Calculated properties

formula & space group & system & theory & remark & formation energy [eV] \\
\hline
lanthanum yttrium scandium oxide La$_2$YScO$_6$ & Pm & neutral vacancy on the O sublattice (site 6 of 6), supercell size: 30 atoms, reference: pure elements & MS-PBEl & doubtful: it includes the strain energy of another functional's geometry & 6.09 \\
Cd$_4$AsSe$_2$I & I$\bar{4}$2m & neutral vacancy on the Cd sublattice, supercell size: 32 atoms, reference: pure elements & DFT (PBEsol) & - & 2.59 \\
ordered CuGaSe$_{0.5}$Te$_{1.5}$ & C2 & neutral vacancy on the Se sublattice, supercell size: 32 atoms, reference: pure elements & vdW-DF & doubtful: it includes the strain energy of another functional's geometry & 2.01 \\
As$_2$Te$_3$ & - & neutral As antisite on the Te site (6-fold site) in a sheet, 35-site supercell, μ_As at the As-rich limit & DFT (PBEsol) & doubtful & 0.80 \\
Sc8C2O & C2/m & neutral C interstitial, 33-atom cell, from the pure elements & PET-OMAD-S (machine-learned potential) & - & -1.71 \\
Ni-Ag-Cu compound NiAg$_2$Cu$_5$ & Pmmm & neutral vacancy on the Ni sublattice, supercell size: 32 atoms, reference: pure elements & HSE06 hybrid DFT & doubtful: it includes the strain energy of another functional's geometry & 0.90 \\
hafnium zirconium tantalum selenide HfZr$_2$TaSe$_8$ & P2/m & neutral vacancy on the Se sublattice (site 2 of 4), supercell size: 24 atoms, reference: pure elements & rVV10 & - & 3.55 \\
Y$_4$Sb$_3$Bi & Pm$\bar{3}$m & neutral vacancy on the Y sublattice (next to 6 Sb), supercell size: 32 atoms, reference: pure elements & r2SCAN meta-GGA & - & 5.31 \\
SiSbSe$_3$ & - & neutral vacancy on the Se sublattice in a sheet, supercell size: 30 atoms, reference: pure elements & DFT (PBEsol) & - & 1.77 \\
Au-Ag-Sn compound Au$_6$AgSn & P$\bar{6}$m2 & neutral H interstitial defect, supercell size: 24 atoms, reference: pure elements & vdW-DF2 & doubtful: it includes the strain energy of another functional's geometry & 1.51 \\
Nb$_6$WC$_2$N$_5$ & P1 & neutral vacancy on the Nb sublattice (site 5 of 6), supercell size: 28 atoms, reference: pure elements & r2SCAN+SOC & doubtful: it includes the strain energy of another functional's geometry & 5.11 \\
titanium niobium silicide Ti$_3$Nb$_3$Si$_4$ & Amm2 & neutral vacancy on the Ti sublattice (6-fold site), supercell size: 30 atoms, reference: pure elements & DFT (PBEsol) & - & 3.89 \\